Simulation summary

We ran PET-OMat-S (machine-learned potential) on Au$_{5}$MgSn (P4/mmm) and found that its bulk modulus is 89 GPa.

When TaTi$_{6}$Zr (Amm2) is calculated with DFT (r2SCAN), the elastic Debye temperature is 301.8 K.

When AgCu$_{2}$Sn$_{6}$ (C2/m) is calculated with DFT (r2SCAN), the density of states within about 0.2 eV of the Fermi level is 0.371 states/eV per atom.

We ran hybrid DFT (HSE06) on ordered Ta$_{0.5}$Nb$_{0.5}$Ru$_{2}$ (P$\bar{3}$m1) and found that its energy of formation is -0.15 eV/atom.

We ran OFR2 on SnZn$_{7}$ (Fm$\bar{3}$m) and found that its volume is 15.8 Å³/atom.

When Al$_{5}$As$_{3}$InP$_{3}$ (P3m1) is calculated with DFT (r2SCAN), the volume is 22.5 Å³/atom.

We ran DFT (PBEsol) on HgPb$_{4}$SeTe$_{4}$ (I4mm) and found that its density of states within about 0.2 eV of the Fermi level is 0.295 states/eV per atom.

When Br$_{2}$H$_{4}$O$_{2}$Pb (C2/m) is calculated with DFT-LDA (remark: doubtful: it includes the strain energy of another functional's geometry), the energy of formation is -1.17 eV/atom.